We ran r2SCAN+rVV10 on ScTe(20-23) in P6₃/mmc, hexagonal (remark: perhaps lowered by a distortion) and found that its surface energy is 0.86 J/m². We ran HSE06 on Tb(SeO3)Cl in Pnma (remark: 4f levels left out) and found that its calculated band gap is 5.98 eV. When In₇GeV₈O₂₈ in P1, triclinic is calculated with r2SCAN+U, the bulk modulus is 117 GPa. We ran r2SCAN+rVV10 on Ag₁₂Zn₁₂In₁₁RuSe₃₆ in Cm, monoclinic and found that its density is 5.68 g/cm³, its energy above competing phases is 54 meV/atom, its cohesive energy is 3.21 eV/atom and its states at Fermi level is 0.00 per eV per atom. When FeCu₄₇Sn₁₆ in Cm, monoclinic is calculated with r2SCAN (remark: the magnetic order is undecided), the net moment is 0.00 μB per atom. When VO₂(M1) is calculated with r2SCAN+U, the free energy of adsorbed OH is 0.86 eV, the overpotential of oxygen evolution is 1.52 V, the free energy of the step from OH to O is 0.72 eV and the distance from 1.6 eV of the free energy of the step from OH to O is 0.88 eV. When Cd3ZnTe4 in P-43m is calculated with r2SCAN+rVV10, the density is 5.77 g/cm³, the energy above competing phases is 8 meV/atom and the cohesive energy is 2.47 eV/atom. We ran HSE06 on Cr₂TiO₅ in C2/c, monoclinic and found that its net moment is 0.00 μB per atom. We ran r2SCAN+rVV10 on CdInAsS in Pca2₁, orthorhombic and found that its bulk modulus is 60 GPa. When Sc₃InS₆ in R3, rhombohedral is calculated with r2SCANh, the calculated band gap is 2.40 eV. When tetragonal chalcocite (Cu₂S) is calculated with the study of doping limits (r2SCAN, against HSE06's band edges), the n-type doping limit below the conduction-band bottom is 0.64 eV, the p-type doping limit above the valence-band top is -0.16 eV and the lower doping limit is -0.16 eV. When Bi₄GeSe₇ in P-3m1, trigonal is calculated with HSE06+D3, the calculated band gap is 0.62 eV.